Calculated properties

Task: estimate the HSE06 result for Au on Si's site near the interface of pseudomorphic Si0.75Ge0.25 on Si(001) (2.0 Å into the Si from interface 1, at a site bonded to 4 Si) (remark: one site in one model).
Answer: net spin moment (charge state +1) 0.00 μB, length of the Au atom's shortest bond, to Si (charge state +1) 2.412 Å and intrinsic atomic orbital (IAO) charge of the Au atom (charge state +1) 0.62 e

Q: What does r²SCAN-D4//ωB97X-D3(BJ) give for the reactant-side complex (gas-phase ligand exchange, Rh(CH3)F5 + Al(CH3)3 → Rh(CH3)2F4 + Al(CH3)2F) (quartet electronic state) (remark: not checked against measurements; a species has a lower, rearranged form; a species is a high-lying quartet, not what would really form)?
A: The enthalpy at 298 K relative to the separated reactants is -354.3 kJ/mol.

Task: estimate the r2SCAN result for a Li substitutional on Al (LiAl) in alpha-Al2O3 (#167) (total spin moment of 2 μB in the +2 charge state and 1 μB in the +1 charge state) (remark: the spin is unsure; one charge would lose its carrier to a band; from an extrapolated curve; such barriers missed their lab check, and real ones can be far lower).
Answer: classical capture barrier from the configuration-coordinate curves (hole capture at charge +1) 0.31 eV and Marcus capture barrier (hole capture at charge +1) 0.31 eV

Task: estimate the r²SCAN-D4/SMD//B3LYP-D4 with no outer waters result for the aqueous conversion of [Sn(NH2OH)(H2O)4]²⁺ (roughly square pyramidal, singlet, ligand bound by 1 O on N, protonated at amine N) to [Sn(NH2OH)(H2O)3]²⁺ (seesaw, singlet, ligand bound by 1 O on N, protonated at amine N) (balanced by liquid water; ligand, in any protonation state: hydroxylamine) (remark: not checked against measurements).
Answer: standard Gibbs energy change at 25 °C 1.2 kJ/mol

Q: What does rev-vdW-DF2 give for SiH3N(CH3)2* splitting into N(CH3)2* and SiH3* on the (112) facet of tetragonal WSi2, Si-terminated, with 9.6 CO per nm² preadsorbed (cell cross-section 1.24 nm^2) (remark: this method missed its lab check on clean surfaces' barriers; the layer has a lower arrangement that the search missed; the surface itself rearranges; counts from the reactant's rearranged layer; the top may be too high, as its layer is in a higher form than the reactant's; the search may have missed a lower arrangement of the layer; may include a further rebuilding of the surface; the layer is metastable)?
A: The energy of the transition state relative to the gas-phase reactant is 0.74 eV.

Task: estimate the rev-vdW-DF2 result for the band of the Si-O stretch of O bonded to Hf and Si (mixed with the Hf-O stretch of O bonded to Hf and Si; one mode per cell) at the reacting site after the step O-H* + HfCl4 → O-HfCl3* + HCl on Si0.5Ge0.5(100) with OH at each dimer's Si site and H at its Ge site, arranged on alternate sides of the dimer row (supercell cross-section 1.2 nm²) (remark: not checked against measurements; one random arrangement of the alloy; the product may have lower forms).
Answer: infrared intensity (per cell, field normal to the surface) 270 km/mol

Task: estimate the rev-vdW-DF2 result for a 4-atom Mn cluster on clean beta-phase Si3N4(0001) (most stable cluster geometry obtained, surface reaction not included) (remark: the same calculation in r2SCAN+rVV10 missed its lab check; an atom lies within the surface; its magnetic state differs between methods; the surface is metastable, as it has a lower form; the flat form isn't level).
Answer: energy to detach one atom as an isolated adatom -0.59 eV

Q: What does HSE06 give for the Zn-Zn pair (ZnGa–ZnGa) in wurtzite GaN (charge 0, spin 1, about Cs symmetry, nucleus: Ga with 4 N at 1.92 to 1.95 Å, 3.7 Å from the atom with the most spin, mean of 2 alike) (remark: probably depends on the cell's size)?
A: The quadrupole coupling eQVzz/h of ⁶⁹Ga is -5.96 MHz, the field-gradient asymmetry η is 0.14, the net spin on the atom (in its Voronoi cell) is -0.003 electrons, the net s spin on the atom (in its PAW sphere) is -0.003 electrons, the net p spin on the atom (in its PAW sphere) is -0.002 electrons and the net d spin on the atom (in its PAW sphere) is 0.004 electrons.

Task: estimate the ωB97X-D3(BJ) result for the product complex of the gas-phase protolysis Ir(EtCp)(CO)2 + HCl → IrCl(CO)2 + EtCpH (singlet; EtCpH: 1-ethylcyclopentadiene).
Answer: H-C distance (bond that the reaction forms) 1.10 Å and H-C Mayer bond order (bond that the reaction forms) 0.92

Q: What does HSE06 on r²SCAN geometries give for an O atom (bonded to 2 In and 2 Ga at 1.88 to 2.30 Å) in amorphous mixed oxide of indium, gallium and zinc in the atomic proportions 1:2:1 (defect-free quenched configuration #7) (remark: such values missed their lab check; a learned potential made the glass)?
A: The quadrupole coupling C_Q of ¹⁷O is -2.92 MHz.

Task: estimate the rev-vdW-DF2//r²SCAN+rVV10 result for the etch step (*O)Si(OH)3 + H2O(g) → *OH + Si(OH)4(g) (H2O breaking the last Si-O back bond; once the site has reacted with 2 H2O) on amorphous Si2N2O with surface concentrations [NH2] = 1.7 nm⁻², [OH] = 3.4 nm⁻² and [NH] = 3.4 nm⁻² (initial d(Si-O) = 1.62, 1.62, 1.63, 1.63 Å at the reacting Si, 1.62 Å bond broken, cell area 1.18 nm²) (remark: r2SCAN+rVV10 missed its lab check on barriers; its edge-sharing tetrahedra may be unusually reactive; one patch of a glass that a learned potential made; one site of one small amorphous model; the surface is metastable, as it has a lower form).
Answer: activation barrier (from the adsorbed state) 1.46 eV, transition-state energy (relative to the separated reactants) 0.93 eV and reverse barrier (from the adsorbed products) 1.09 eV

Task: estimate the r²SCAN on HSE06 geometries result for Ti on C's site in C (Fd-3m) (charge +1, spin 1/2, about C1 symmetry, nucleus: Ti with 12 C at 1.81 to 2.61 Å, part of the defect and with the most spin).
Answer: net spin on the atom (in its Voronoi cell) 0.153 electrons

Task: estimate the r²SCAN+rVV10 on rev-vdW-DF2 geometries result for an ordered monolayer of the phosphonic acid C8H19O3P (R-PO(OH)2 → RPO3H* + ½ H2, R = octyl) on bare Ni(111) (remark: this kind of calculation missed its lab check).
Answer: packing density with the lowest energy per molecule (out of 3.21, 3.85 and 4.81) 4.81 molecules/nm²

Task: estimate the r²SCAN+rVV10 result for an F atom (in ClF, which has no bond to the surface; bonded to Cl) of reacted ClF3 (split into ClF (with no bond to the surface) and 2 × F (on Hf)) on amino-functionalized (001) facet of monoclinic-phase HfO2, carrying 3.8 NH2 bridges and 3.8 OH bridges per nm² (adsorption density 0.95 nm⁻²) (remark: the surface is metastable, as it has a lower form; other products may be lower).
Answer: bond length F-Cl 1.65 Å and height above the adsorbate-free surface's top heavy atom 1.3 Å

Q: What does rev-vdW-DF2 give for SiH3CH3* dissociation to SiH2CH3* and H* on the Co/Si-terminated CoSi(100) surface at a preadsorbed CO coverage of 3.4 nm⁻² (cell cross-section 1.17 nm^2) (remark: this method missed its lab check on clean surfaces' barriers; the clean surface's value is doubtful)?
A: The energy of the transition state less that on the clean surface, both relative to the gas is -0.19 eV.

Task: estimate the binary-encounter-Bethe (BEB) theory on Hartree-Fock orbitals with an ωB97M-V threshold result for gaseous SiHCl2Br (name: bromodichlorosilane) (remark: this method missed its lab check).
Answer: peak total electron-impact ionization cross section 12.6 Å²

Q: What does HSE06 on r²SCAN+rVV10 geometries give for an unsupported (001) nanosheet comprising 6 cationic layers of orthorhombic Pca21-Hf0.5Zr0.5O2 (polar axis along c, alternating Hf and Zr planes, 1 NH2⁻ adsorbed on the positive surface and 1 H⁺ on the negative surface per 26 Å² cell) (remark: not checked against measurements; rough, as the bare film leaves this phase)?
A: The energy change from the bare film (per pair of charges put on the faces, taking up NH3, negative if favorable) is 0.199 eV.

Task: estimate the RPBE//rev-vdW-DF2 result for *Mo(NH3)P(PF3)3 → *Mo(NH3)P(PF3)2 + *PF3 on β-Mo2N(001) (Mo/N-terminated) (remark: this method puts whole depositions too far uphill).
Answer: reaction energy (each species adsorbed separately) -0.83 eV

Task: estimate the ωB97M-V//r²SCAN+rVV10 result for the etch step *ZnF2 + *O + HF(g) + H2O(g) → *ZnF2-F + *O-H + H2O(g), where F is shared with Zn and Zn (HF splitting its H-F bond over ZnF2 and O, with H2O as the proton's relay) on fluorinated wurtzite ZnO(0001), with 5.6 bridging F per nm² (1.08 nm^2 surface supercell) (remark: not checked against measurements; the polar slab has an unscreened field).
Answer: co-adsorption energy of both molecules before reaction (negative if bound) -1.98 eV and reaction energy (from the separated reactants to the separated products, at the best site found) -0.91 eV

Q: What does ωB97M-V/SMD//B3LYP-D4 give for H3O⁺-assisted Si–O bond cleavage by H3PO4 in the low-k organosilicate cluster model Si(CH3)(OH)2-OSi(OH)3 in aqueous solution (3 extra explicit H2O, [preassociated etchant] = 1 M, associative mechanism) (remark: this method missed its lab check)?
A: The Gibbs energy of the product complex relative to the separated reactants (25 °C) is 31.2 kJ/mol.

Task: estimate the PBEsol result for a single Mg adatom on Ir(111) (remark: the same calculation in r2SCAN+rVV10 missed its lab check on barriers).
Answer: hopping diffusion barrier in the easiest direction 0.117 eV

Q: What does PBE0-D3(BJ) on r²SCAN+rVV10 geometries give for one CO molecule in non-crystalline As2Se3 (at the bottleneck in one periodic cell, closest contact 3.07 Å between C of the gas and Se of the glass, opening centred 2.17 Å from the nearest atom of the undisturbed structure) (remark: not checked against measurements; a learned potential made the glass)?
A: The barrier to permeation (highest point of the easiest path through the glass, relative to the free gas) is 0.31 eV and the barrier to diffusion (highest point of the easiest path through the glass, relative to the lowest site) is 0.58 eV.

Task: estimate the r2SCAN result for the O-Si pair (O_i–Si_Y) in cubic Y2O3 (#206) (charge +1, C1 symmetry, local vibrational mode: the 2nd highest of 5, mainly a stretch of O-Si) (remark: its lab check passed, but had no case like this).
Answer: harmonic wavenumber 884 cm-1, harmonic wavenumber (³⁰Si in place of ²⁸Si at the defect's Si) 872 cm-1 and harmonic wavenumber (¹⁸O in place of ¹⁶O at an O 1.65 Å from the defect's Si) 869 cm-1

Task: estimate the PBE0-D3(BJ)/SMD//B3LYP-D4 with 12 explicit outer waters result for the half-reaction [Sn(C2O4)(OH)3(H2O)]⁻(aq) + 2 H⁺(aq) + 2 e⁻ → [Sn(C2O4)(OH)(H2O)]⁻(aq) + 2 H2O (ligand, in any protonation state: oxalate) (remark: the method's mean absolute error on like measurements is 0.19 V).
Answer: standard reduction potential vs SHE 0.19 V